r2SCAN+rVV10 predicts that a C atom (in C9H27N3Sn; bonded to 3 H and N; one of 6 alike) of reacted Sn(iPr)(NMe2)3 (turned into C9H27N3Sn (with H2 from the slab, on O)) on OH-terminated α-cristobalite SiO<sub>2</sub>(101) bearing 4.9 single Si–OH groups per square nanometer (adsorbate coverage of 0.61 per nm²) (remark: other products may be lower) has a minimum bond distance r<sub>min</sub>(C–H) of 1.09 Å, a maximum bond distance r<sub>max</sub>(C–H) of 1.10 Å, a d(C–N) of 1.45 Å and a height above the topmost non-hydrogen atom of the adsorbate-free surface of 4.8 Å.

optB88-vdW//r2SCAN+rVV10 predicts that the reaction aniline → C6H6N* + H* (by C-H scission) on bare Pnma-NiSi(010) (b < a, c) (A = 1.13 nm² per cell) (remark: r2SCAN+rVV10 missed its lab check on barriers; the slab has a lower form) has a transition-state energy relative to the adsorbed state of 1.19 eV and a transition-state energy relative to the separated reactants of -0.63 eV.

ωB97M-V//ωB97X-D3(BJ) gives the gas-phase dissociative ionization e⁻ + GaCpMe2 → GaCpMe + CH3⁺ + 2 e⁻ (remark: not checked against measurements) a reaction threshold energy from thermochemistry at 0 K of 12.85 eV.

DFT-r2SCAN gives an O self-interstitial (O<sub>i</sub>) in cubic yttrium sesquioxide (Ia-3, #206) (charge +2, atom: Y with 7 O at 2.15 to 2.72 Å, 2.5 Å from the defect) a ground-state Bader charge of Y of 2.20 e and a Δq<sub>Bader</sub>(Y) relative to the pristine bulk of -0.01 e.

ωB97M-V/SMD//B3LYP-D4 predicts that the intermediate in the aqueous cleavage of the Si-Si bond of Si(OH)3-SiH3 (a cluster model of silicon) by HF (2 further explicit waters, etchant at 1 mol/L, associative path; at this point: adduct) has a Wiberg bond index (WBI) for the Si-Si bond to the departing group of 0.86, a central Si atomic charge (IAO) of 1.57 e, an IAO atomic charge on the departing Si atom of 0.26 e and a WBI of the newly formed Si–F bond of 0.44.

RPBE//rev-vdW-DF2 predicts that the reaction Al(N(CH3)3)* → Al* + N(CH3)3* on Rh(111) precovered with 11.9 AlF per nm² (in-plane cell area 1.01 nm²) (remark: this method puts whole depositions too far uphill; the layer rearranges into a higher form than its reference, and a lower one may exist; the search may have missed a lower arrangement of the layer) has an energy of reaction with all species adsorbed separately of -0.33 eV.

harmonic transition-state theory on RPBE//rev-vdW-DF2 gives the reaction cyclo[C(CH2CH3)CH2CH2CH2CH2CH2]* → cyclo[C(CH2CH3)CH2CH2CH2CH2CH]* + H* on Mo(111) a log10 k<sub>fwd</sub> (s⁻¹) at 200 °C of 9.3, a log10 k<sub>fwd</sub> (s⁻¹) at 300 °C of 9.9, a log10 k<sub>fwd</sub> (s⁻¹) at 400 °C of 10.3 and a log10 of the reverse rate constant in s⁻¹ at 300 °C, per site at unit coverages of 6.6.

PBEsol ΔSCF on r2SCAN+rVV10 geometries gives a Br atom (bonded to Ti; accepting 2 H bonds from N; one of 4 alike) of intact adsorbed TiBr4 on β-Si3N4(0001) with 6.0 NH2 and 6.0 NH per nm² (coverage 0.67 per nm²) (remark: not checked against measurements; less sure, as electrons probably drifted into a level that the hole pulls down) a Br 3d5/2 binding energy minus that of Br bonded to Ti in gaseous TiBr<sub>4</sub> of -3.14 eV.